Simulation summary

HSE06 run on ScTaO4 in C2/c finished: calculated smallest direct gap = 5.514 eV